Simulation summary

crystal  space group  case  theory  remark  result
zirconium monocarbide (ZrC)  Fm-3m  Li dissolved, rich limits from the elemental reference phases or the onset of spontaneous vacancy formation, neglecting secondary compound phases  optB86b-vdW on r2SCAN geometries  the same calculation in r2SCAN missed its lab check  equilibrium activation energy of diffusion by Zr vacancies, from its most stable site (Zr-rich) 11.72 eV; equilibrium activation energy of diffusion by Zr vacancies, from its most stable site (C-rich) 9.35 eV
zinc-blende SiGe  F-43m  silver atom occupying a silicon lattice site (Ag_Si), ordered alloy, total magnetic moment 2 μB for q = +1 and 1 μB for q = 0  DFT (r2SCAN)  the spin is unsure; other motions may carry the capture; such barriers missed their lab check, and real ones can be far lower  Marcus capture barrier (electron capture at charge +1) 2.25 eV